Simulation summary

compound & space group & system & method & remark & magnetic moment [μ_B/atom] & measured \\
\hline
RhCo8 & I4/mmm & (100) surface, 11.2 Å film & DFT-PBEsol & - & 1.58 & - \\
O3-NaCoO2 & R-3m & (11-20) surface, 4.3 Å film & DFT-PBEsol & - & 0.42 & - \\
U2Ni2Sn & P4/mbm & (100) surface, 10.0 Å film & BEEF-vdW & - & 0.50 & - \\
TaV2Ge6 & C222, No. 21 & (001) surface, film 13.2 angstroms in thickness & DFT-PBEsol & - & 0.17 & - \\
PdNi3 & R-3m, No. 166 & (11-20) surface, film 5.1 angstroms in thickness & DFT (r2SCAN) & - & 0.68 & - \\
YFe2GeP & I4mm & (100) surface, 3.9 Å film & SOGGA & - & 0.40 & - \\
MgMnSi & P4/nmm, No. 129 & (100) surface, film 5.7 angstroms in thickness & BEEF-vdW & - & 0.78 & - \\
MnPdNi6 & P-6m2, No. 187 & - & optB86b-vdW & - & 0.94 & - \\
Fe5Si & P4/mmm, No. 123 & (101) surface, film 10.6 angstroms in thickness & DFT (r2SCAN) & - & 2.14 & - \\
CaCo2P2 & I4/mmm & (100) surface, 5.7 Å film & DFT-PBEsol & - & 0.00 & - \\
FeCo4Ge & C2/m & (100) surface, 14.9 Å film & HISS & doubtful: the cells may be in different spin or electronic states, so their differences needn't come from the stated change & 1.68 & - \\
RhCoPt2 & R-3m, No. 166 & (11-20) surface, film 5.4 angstroms in thickness & hybrid DFT (HSE06) & - & 1.16 & - \\
Fe2Co3 & R-3m, No. 166 & - & DFT (r2SCAN) & not the ground state & 2.12 & - \\
Ni4ZrTi3 & I4/mmm & - & DFT (r2SCAN) & - & 0.14 & - \\
Co3PtPd2 & C2/m, No. 12 & (100) surface, film 21.9 angstroms in thickness & DFT (r2SCAN) & - & 1.18 & - \\
FeZn2 & Cmcm, No. 63 & (010) surface, film 13.9 angstroms in thickness & DFT-PBEsol & - & 0.67 & - \\
Fe & P6/mmm, No. 191 & - & PBEsol+SOC & - & 0.00 & Fe (bcc ferrite (α)): saturation moment per atom = 2.22 μB \\
MnCo2Pb & Fm-3m & - & DFT-PBEsol & - & 1.27 & - \\
Co2Pd2Ni & I4mm & (110) surface, 3.7 Å film & DFT (r2SCAN) & - & 1.10 & - \\
Fe4PdNi7 & P-1 & (001) surface, 6.1 Å film & hybrid DFT (HSE06) & doubtful: the cells may be in different spin or electronic states, so their differences needn't come from the stated change & 1.58 & - \\
VCo & Pm-3m & - & DFT (r2SCAN) & - & 0.98 & - \\
CoAl3 & P6_3/mmc, No. 194 & (0001) surface, film 3.7 angstroms in thickness & DFT (LDA) & - & 0.15 & - \\
Fe7Co2 & P-3m1, No. 164 & (0001) surface, film 21.8 angstroms in thickness & hybrid DFT (HSE06) & doubtful: the cells may be in different spin or electronic states, so their differences needn't come from the stated change & 2.64 & - \\
ZrCo2Ni4 & I4/mmm, No. 139 & (101) surface, film 7.3 angstroms in thickness & DFT (r2SCAN) & - & 0.70 & - \\